We ran r2SCAN on Sr2AgAu6Si (C2/m) and found that its bulk resistivity times mean free path along the axis where the product is largest is 34.1 ×10⁻¹⁶ Ω m².